Calculated properties

[PBEsol ΔSCF on r2SCAN+rVV10 geometries] pristine tungsten (110) substrate, surface W atom (bonded to 10 W, and to Nb and Cl of the adsorbate; level with the adsorbate-free surface's top heavy atom; one of 4 alike) beside reacted NbCl5 (split into Cl2Nb (on W) and 3 × Cl (on W)), coverage 0.88 per nm² (remark: its lab check passed, but had no case like this; other products may be lower): W 4f7/2 binding energy (referenced to the Fermi level, calibrated to one measured line) = 31.21 eV, ΔEB(W 4f7/2) relative to the substrate line = -0.18 eV